DFT results

CrMo<sub>8</sub> (I4/mmm) by DFT-PBEsol => volume per atom 15 Å³ per atom
Ga<sub>2</sub>BP<sub>3</sub> (P3m1), (11-20) facet, 3.6 Å film by r²SCAN+D3(BJ)-ATM => calculated E<sub>gap</sub> 2.1 eV
FeIrCaGe<sub>2</sub> (I-4m2) by PET-OMat-S (machine-learned potential) => Voigt–Reuss–Hill shear modulus 50.51 GPa, modulus of elasticity (Hill average) 130.6 GPa, single-crystal elastic constant C11 178.7 GPa, single-crystal elastic constant C12 61.32 GPa, single-crystal elastic constant C13 80.79 GPa, single-crystal elastic constant C33 144.6 GPa
Cd<sub>3</sub>ZnMg<sub>4</sub>S<sub>8</sub> (P1) by DFT-HSE06 => hole effective mass m<sub>h</sub>* harmonically averaged over directions 0.586 m_e, energy relative to the composition-weighted average of MgCdS<sub>2</sub> and MgZnS<sub>2</sub> in their Cm forms 2.053 meV per atom
CdMg<sub>3</sub>RbP<sub>3</sub> (Pmm2) by DFT-PBEsol => volume per atom 24 Å³ per atom
Sn3ZnO4 (Amm2) by BEEF-vdW => hole effective mass m<sub>h</sub>* harmonically averaged over directions 0.853 m_e
thortveitite-type Sc<sub>2</sub>Ge<sub>2</sub>O<sub>7</sub>, (1 1 0) facet, 5.1 Å film by TM (remark: doubtful: it includes the strain energy of another functional's geometry) => surface formation energy 1.1 J/m^2
H-type La<sub>2</sub>Si<sub>2</sub>O<sub>7</sub> (P-1), neutral Va<sub>La</sub> (site 2 of 4), 44-atom cell by DFT (LDA) => total spin moment per cell 3.001 μ_B, highest spin magnetic moment among all atomic sites 0.468 μ_B
AlW<sub>2</sub> (P-3m1), (11-20) facet, 6.6 Å film by SevenNet-l3i5 (machine-learned potential) => surface formation energy 2.7 J/m^2
PbMn2O6 (P-31m), Al substituting for Mn, 1 in 6 by DFT-r2SCAN (remark: not the ground state) => substitution energy E<sub>sub</sub> -1.4 eV
Ni<sub>2</sub>ZrSi<sub>2</sub> (I4/mmm) by optB88-vdW => mean density of states in a window of roughly ±0.4 eV centred on E<sub>F</sub> 0.607 states/eV per atom
Pb6CdSnS8 (P2/m), neutral S vacancy (next to 2 Cd and 4 Pb), 32-atom cell, from the pure elements by DFT (LDA) => E<sub>form</sub> 2.5 eV